Computed values

tetragonal Pd$_{2}$OCl$_{2}$ (palladium(II) oxychloride) (I4$_{1}$/amd, no. 141) was studied in HSE06, where its calculated band gap equals 2.50 eV.

Within HSE06, RbHgF3 (P4/mmm) is found to have a formation energy of -2.05 eV per atom.

Within r2SCAN, FeMo(SO4)3 (Pc) (remark: the magnetic order is undecided) is found to have a net magnetic moment of 0.12 μB per atom.

monoclinic NaTiO$_{5}$P (Cc, no. 9) was studied in HSE06, where its calculated least direct gap equals 4.91 eV.

Within HSE06, Na2CaSc2O5 (Cm) is found to have a formation energy of -2.94 eV per atom.

trigonal BiTeBr (bismuth tellurobromide) (P3m1, no. 156) was studied in HSE06 with spin-orbit coupling, where its Rashba coefficient of the conduction edge in HSE06 equals 2.32 eV Å, its share of the conduction edge's spins on one axis in HSE06 equals 50 %, its overall share of the conduction edge's spins on one axis in HSE06 equals 50 %, its valley splitting of the valence edge in HSE06 equals 0.000 meV and its excess of the least direct gap over the band gap with spin-orbit coupling in HSE06 equals 0.02 eV.

RbKMnFe4O9 (P-1) was studied in r²SCAN+U, where its volume equals 13.3 Å³ per atom.

monoclinic HgMoO$_{4}$ (mercury(II) molybdate) (C2/c, no. 15) was studied in HSE06, where its calculated band gap equals 3.56 eV.